MnTa2O6 (P42/mnm): theory against experiment

Lattice constant a. Calculations give 4.757 Å with PBEsol and 4.835 Å with PBE+U. Measurements give 4.773 Å (trirutile).

Lattice constant c. Calculations give 9.383 Å with PBE+U and 9.238 Å with PBEsol. Measurements give 9.31 Å (trirutile).